1. monoclinic Sr₂ScTaO₆ [P2₁/c], gap: HSE06, wavelength: 1460, pitch: 656, height: 1168: r2SCAN with the gap of HSE06, with independent particles refractive index n of the film at 1460 nm 2.01, optical constant k of the film at 1460 nm 0.00